First-principles data

| crystal | symmetry | system | functional | maximum long-time d-shell magnetic moment in the paramagnetic phase [μB] | largest unscreened (instantaneous) d-shell local moment [μB] | effective mass enhancement |
|---|---|---|---|---|---|---|
| Rh2In3 | P-3m1, no. 164 | at p = 16 GPa | PBEsol+DMFT | 0.043 | 1.107 | 1.064 |
| RuPd2PtGe2 | P-4m2, no. 115 | - | PBEsol+DMFT | 0.228 | 1.487 | 1.152 |